Computed values

According to r²SCAN, Cu3 Se3 Te1 V1 in R3m, #160 (using the Cu$_3$NbSe$_3$Te cell parameters) has an average nearest-neighbor distance of 2.398 Å and a mean V-site bond distance (CN = 10) of 2.681 Å.